Computed values

A tellurium-site vacancy in Cs3AgTe2 [R-3c, #167] was studied in the study of a defect in HSE06 (with r2SCAN+rVV10's lattice and size correction), where its distance of the deepest anion-vacancy transition level from the closest band edge in HSE06 equals 1.28 eV and its HSE06 donor charge transition level below the conduction band minimum equals 1.28 eV.
A tellurium-site vacancy in CsAg3Te2 [C2/m, #12] was studied in the study of a defect in HSE06 (with r2SCAN+rVV10's lattice and size correction), where its distance of the deepest anion-vacancy transition level from the closest band edge in HSE06 equals 0.02 eV and its HSE06 donor charge transition level below the conduction band minimum equals 1.10 eV.
A selenium-site vacancy in orthorhombic BiSbSe3 [Pnma, #62] was studied in the study of a defect in HSE06 (with r2SCAN+rVV10's lattice and size correction), where its distance of the deepest anion-vacancy transition level from the closest band edge in HSE06 equals 0.29 eV and its HSE06 donor charge transition level below the conduction band minimum equals 0.29 eV.
Within the study of a defect in HSE06 (with r2SCAN's lattice and size correction), an oxygen-site vacancy in calcium-ferrite-type CaGa2O4 [Pnma, #62] is found to have a distance of the deepest anion-vacancy transition level from the closest band edge in HSE06 of 1.47 eV and a HSE06 donor charge transition level below the conduction band minimum of 1.47 eV.
Within a hydrogen-like model (on r2SCAN's band mass), an oxygen-site vacancy in BaSrTi2O6 [I4mm, #107] (remark: a hydrogen-like estimate) is found to have a distance of the deepest anion-vacancy transition level from the closest band edge in HSE06 of 0.00 eV and a HSE06 donor charge transition level below the conduction band minimum of 0.00 eV.